DFT results

Mg2TaN3 (space group C2/c, #15) by HLE17 -> mean electron mass 0.76 electron masses
ScPd6Sn2 (space group P-62m, #189) by PBEsol -> density of states within about 0.2 eV of the Fermi level 0.319 states/eV per atom, shear modulus (Hill average) 45.78 GPa, Young's modulus (Hill average) 124.7 GPa, elastic constant C11 240.5 GPa, elastic constant C12 132.3 GPa, elastic constant C13 118.8 GPa